At the r²SCAN+rVV10 level, TaCl5 adsorbed on a full inhibitor layer of (dimethylamino)trimethylsilane (bound by SiMe3(NMe2) → SiC5H14N* + ½ H2; 1.9 per nm²), less one molecule per cell, on clean (0001) surface of ruthenium (1.57 nm² of surface per supercell) shows a shortest Cl–Ru distance between the molecule and the surface (Cl in the molecule, Ru in the surface) of 2.44 Å, a shortest Ta–Ru distance between the molecule and the surface (Ta in the molecule, Ru in the surface) of 2.47 Å, a vertical distance of the precursor's Ta above the undisturbed layer's highest heavy atom of -2.4 Å and a total Bader charge of the adsorbed molecule of -0.95 e.

At the r²SCAN+rVV10 level, the reaction SiH2(NEt2)2 → SiH(NEt2)2* + H* (SiH2(NEt2)2 = bis(diethylamino)silane) at a full inhibitor layer of aniline (bound by aniline → C6H6N* + ½ H2; 2.7 per nm²), less one molecule per cell, on bare W(110) (1.48 nm² cell) (remark: an unconfirmed saddle) shows a d_TS(Si–H), reacting atoms of 2.10 Å, a d_TS(Si–W), reacting atoms of 2.51 Å and a d_TS(H–W), reacting atoms of 1.78 Å.